{"compound": "titanium platinum silicide Ti3Pt2Si", "space_group": "P4/mmm", "method": "PET-OMat-S (machine-learned potential)", "elastic constant C44 [GPa]": 78.51, "Poisson's ratio (Hill average)": 0.313, "longitudinal speed of sound in a polycrystal [km/s]": 5.054, "transverse speed of sound in a polycrystal [km/s]": 2.639, "elastic Debye temperature [K]": 355.2}
{"compound": "Zr2TiMo3N6", "space_group": "P312", "method": "PET-OMat-S (machine-learned potential)", "elastic constant C44 [GPa]": 184.7, "Poisson's ratio (Hill average)": 0.259, "longitudinal speed of sound in a polycrystal [km/s]": 8.022, "transverse speed of sound in a polycrystal [km/s]": 4.576, "elastic Debye temperature [K]": 685.5}
{"compound": "HfTaAg", "space_group": "P4/nmm", "method": "MACE-MPA-0 (machine-learned potential)", "elastic constant C44 [GPa]": 64.57, "Poisson's ratio (Hill average)": 0.345, "longitudinal speed of sound in a polycrystal [km/s]": 3.652, "transverse speed of sound in a polycrystal [km/s]": 1.775, "elastic Debye temperature [K]": 222.2}
{"compound": "Ti-Ta-Cr compound TiTa2Cr", "space_group": "P4/mmm", "method": "MACE-MPA-0 (machine-learned potential)", "elastic constant C44 [GPa]": 58.39, "Poisson's ratio (Hill average)": 0.346, "longitudinal speed of sound in a polycrystal [km/s]": 4.640, "transverse speed of sound in a polycrystal [km/s]": 2.252, "elastic Debye temperature [K]": 297.4}
{"compound": "strontium tin selenide Sr2SnSe3", "space_group": "P-3m1", "method": "MACE-MPA-0 (machine-learned potential)", "elastic constant C44 [GPa]": 33.92, "Poisson's ratio (Hill average)": 0.248, "longitudinal speed of sound in a polycrystal [km/s]": 3.991, "transverse speed of sound in a polycrystal [km/s]": 2.310, "elastic Debye temperature [K]": 244.2}
{"compound": "Al4SnSiS2", "space_group": "I-4", "method": "PET-OMat-S (machine-learned potential)", "elastic constant C44 [GPa]": 37.19, "Poisson's ratio (Hill average)": 0.274, "longitudinal speed of sound in a polycrystal [km/s]": 5.834, "transverse speed of sound in a polycrystal [km/s]": 3.256, "elastic Debye temperature [K]": 376.0}
{"compound": "Cs2K2ZnBi2", "space_group": "R-3m", "method": "SevenNet-0 (machine-learned potential)", "elastic constant C44 [GPa]": 1.02, "Poisson's ratio (Hill average)": 0.332, "longitudinal speed of sound in a polycrystal [km/s]": 1.630, "transverse speed of sound in a polycrystal [km/s]": 0.817, "elastic Debye temperature [K]": 72.49}
{"compound": "mercury zinc selenide Hg2Zn3Se5", "space_group": "R3m", "method": "PET-MAD-S 1.6 (machine-learned potential)", "elastic constant C44 [GPa]": 18.92, "Poisson's ratio (Hill average)": 0.324, "longitudinal speed of sound in a polycrystal [km/s]": 3.555, "transverse speed of sound in a polycrystal [km/s]": 1.813, "elastic Debye temperature [K]": 205.8}
{"compound": "Sn5Ge4Si", "space_group": "I-4", "method": "MACE-MPA-0 (machine-learned potential)", "elastic constant C44 [GPa]": 26.53, "highest zone-centre vibration of the computed cell [cm⁻¹]": 291.8, "energy of mixing from Ge9Si and Sn9Si in the I-4 structure [meV/atom]": 20.64, "Poisson's ratio (Hill average)": 0.335, "Vickers hardness (empirical estimate) [GPa]": 3.151, "longitudinal speed of sound in a polycrystal [km/s]": 3.957}
{"compound": "MgTiIrZn", "space_group": "F-43m", "method": "DFT (PBEsol)", "elastic constant C44 [GPa]": 82.01, "Drude plasma energy (mean over directions) [eV]": 3.921, "resistivity times mean free path, ρλ (mean over directions) [10⁻¹⁶ Ω m²]": 10.98, "Poisson's ratio (Hill average)": 0.346, "longitudinal speed of sound in a polycrystal [km/s]": 4.833, "transverse speed of sound in a polycrystal [km/s]": 2.348}
{"compound": "Pt-Ga-Al compound Pt2Ga2Al", "space_group": "P-3m1", "method": "PET-OMat-S (machine-learned potential)", "elastic constant C44 [GPa]": 50.43, "Poisson's ratio (Hill average)": 0.335, "longitudinal speed of sound in a polycrystal [km/s]": 4.270, "transverse speed of sound in a polycrystal [km/s]": 2.125, "elastic Debye temperature [K]": 277.7}
{"compound": "magnesium platinum palladium germanide Mg4PtPdGe2", "space_group": "P-6m2", "method": "PET-OMat-S (machine-learned potential)", "elastic constant C44 [GPa]": 39.51, "Poisson's ratio (Hill average)": 0.274, "longitudinal speed of sound in a polycrystal [km/s]": 4.744, "transverse speed of sound in a polycrystal [km/s]": 2.647, "elastic Debye temperature [K]": 334.0}
{"compound": "Zn3InAlSe5S", "space_group": "R3", "method": "PET-OMat-S (machine-learned potential)", "elastic constant C44 [GPa]": 20.33, "highest zone-centre vibration of the computed cell [cm⁻¹]": 344.9, "energy of mixing from Zn3InAlSe6 and Zn3InAlS6 in the R3 structure [meV/atom]": 5.234, "Poisson's ratio (Hill average)": 0.263, "longitudinal speed of sound in a polycrystal [km/s]": 3.857, "transverse speed of sound in a polycrystal [km/s]": 2.188}
{"compound": "lead titanium fluoride PbTiF6", "space_group": "Fm-3m", "method": "DFT-LDA", "elastic constant C44 [GPa]": 4.95, "Poisson's ratio (Hill average)": 0.359}
{"compound": "TiCoBi", "space_group": "F-43m", "method": "DFT (PBEsol)", "elastic constant C44 [GPa]": 48.41, "Poisson's ratio (Hill average)": 0.310, "longitudinal speed of sound in a polycrystal [km/s]": 4.675, "transverse speed of sound in a polycrystal [km/s]": 2.451, "elastic Debye temperature [K]": 314.1}
{"compound": "MgVN2", "space_group": "R-3m", "method": "MACE-MPA-0 (machine-learned potential)", "elastic constant C44 [GPa]": 96.55, "Poisson's ratio (Hill average)": 0.245, "longitudinal speed of sound in a polycrystal [km/s]": 8.222, "transverse speed of sound in a polycrystal [km/s]": 4.776, "elastic Debye temperature [K]": 749.4}
{"compound": "rubidium nickel selenide RbNiSe2", "space_group": "I-4m2", "method": "PET-OMat-S (machine-learned potential)", "elastic constant C44 [GPa]": 19.41, "Poisson's ratio (Hill average)": 0.278, "longitudinal speed of sound in a polycrystal [km/s]": 3.432, "transverse speed of sound in a polycrystal [km/s]": 1.905, "elastic Debye temperature [K]": 213.9}
{"compound": "Hf-Ti-Al compound Hf2TiAl", "space_group": "P4/mmm", "method": "MACE-MPA-0 (machine-learned potential)", "elastic constant C44 [GPa]": 94.89, "Poisson's ratio (Hill average)": 0.316, "longitudinal speed of sound in a polycrystal [km/s]": 4.669, "transverse speed of sound in a polycrystal [km/s]": 2.422, "elastic Debye temperature [K]": 301.6}
{"compound": "Ag2YGaSe4", "space_group": "I-4", "method": "PET-MAD-S 1.6 (machine-learned potential)", "elastic constant C44 [GPa]": 10.61, "Poisson's ratio (Hill average)": 0.417, "longitudinal speed of sound in a polycrystal [km/s]": 3.445, "transverse speed of sound in a polycrystal [km/s]": 1.301, "elastic Debye temperature [K]": 145.5}
{"compound": "Mg-Pd-Al compound Mg6Pd2Al", "space_group": "P-3m1", "method": "PET-MAD-S 1.6 (machine-learned potential)", "elastic constant C44 [GPa]": 20.05, "Poisson's ratio (Hill average)": 0.332, "longitudinal speed of sound in a polycrystal [km/s]": 4.878, "transverse speed of sound in a polycrystal [km/s]": 2.448, "elastic Debye temperature [K]": 312.2}
{"compound": "K3Cu3Sb2", "space_group": "R-3m", "method": "PET-OMAD-S (machine-learned potential)", "elastic constant C44 [GPa]": 13.11, "Poisson's ratio (Hill average)": 0.295, "longitudinal speed of sound in a polycrystal [km/s]": 2.884, "transverse speed of sound in a polycrystal [km/s]": 1.555, "elastic Debye temperature [K]": 172.2}
{"compound": "Mg-Pt-Pd-Al compound MgPtPdAl", "space_group": "F-43m", "method": "HSEsol", "elastic constant C44 [GPa]": 82.21, "Poisson's ratio (Hill average)": 0.401}
{"compound": "Cd7S5Se2", "space_group": "R3m", "method": "PET-OMAD-S (machine-learned potential)", "elastic constant C44 [GPa]": 13.72, "Poisson's ratio (Hill average)": 0.372, "longitudinal speed of sound in a polycrystal [km/s]": 3.937, "transverse speed of sound in a polycrystal [km/s]": 1.776, "elastic Debye temperature [K]": 202.2}
{"compound": "MgAgIn", "space_group": "F-43m", "method": "DFT (r2SCAN)", "elastic constant C44 [GPa]": 18.28, "Poisson's ratio (Hill average)": 0.367, "longitudinal speed of sound in a polycrystal [km/s]": 3.684, "transverse speed of sound in a polycrystal [km/s]": 1.687, "elastic Debye temperature [K]": 199.6}
{"compound": "Ti-Au-Cu compound TiAu2Cu", "space_group": "P4/mmm", "method": "PET-OMat-S (machine-learned potential)", "elastic constant C44 [GPa]": 76.39, "Poisson's ratio (Hill average)": 0.396}
{"compound": "HfCuAl", "space_group": "P4/nmm", "method": "SevenNet-l3i5 (machine-learned potential)", "elastic constant C44 [GPa]": 26.30, "Poisson's ratio (Hill average)": 0.380, "longitudinal speed of sound in a polycrystal [km/s]": 4.382, "transverse speed of sound in a polycrystal [km/s]": 1.930, "elastic Debye temperature [K]": 254.3}
{"compound": "rubidium lithium arsenide RbLi2As", "space_group": "R3m", "method": "DFT (PBEsol)", "elastic constant C44 [GPa]": 0.52, "Poisson's ratio (Hill average)": 0.316}
{"compound": "Ta4WRu", "space_group": "P4/mmm", "method": "MACE-MPA-0 (machine-learned potential)", "elastic constant C44 [GPa]": 90.00, "Poisson's ratio (Hill average)": 0.354, "longitudinal speed of sound in a polycrystal [km/s]": 4.999, "transverse speed of sound in a polycrystal [km/s]": 2.377, "elastic Debye temperature [K]": 309.3}
{"compound": "ZrAuGa2", "space_group": "P4/mmm", "method": "PET-OMAD-S (machine-learned potential)", "elastic constant C44 [GPa]": 56.72, "Poisson's ratio (Hill average)": 0.329, "longitudinal speed of sound in a polycrystal [km/s]": 4.124, "transverse speed of sound in a polycrystal [km/s]": 2.081, "elastic Debye temperature [K]": 269.7}
{"compound": "Y-Zr-Al compound YZr2Al6", "space_group": "P6/mmm", "method": "MACE-MPA-0 (machine-learned potential)", "elastic constant C44 [GPa]": 88.63, "Poisson's ratio (Hill average)": 0.197, "longitudinal speed of sound in a polycrystal [km/s]": 6.673, "transverse speed of sound in a polycrystal [km/s]": 4.099, "elastic Debye temperature [K]": 507.7}
{"compound": "Hf-In-Zn compound HfIn2Zn", "space_group": "I-4m2", "method": "PET-OMat-S (machine-learned potential)", "elastic constant C44 [GPa]": 40.13, "Poisson's ratio (Hill average)": 0.344, "longitudinal speed of sound in a polycrystal [km/s]": 3.502, "transverse speed of sound in a polycrystal [km/s]": 1.707, "elastic Debye temperature [K]": 207.5}
{"compound": "lanthanum yttrium platinum oxide La2Y2Pt2O", "space_group": "I4/mmm", "method": "DFT (PBEsol)", "elastic constant C44 [GPa]": 20.60, "Poisson's ratio (Hill average)": 0.361, "longitudinal speed of sound in a polycrystal [km/s]": 3.886, "transverse speed of sound in a polycrystal [km/s]": 1.814, "elastic Debye temperature [K]": 215.4}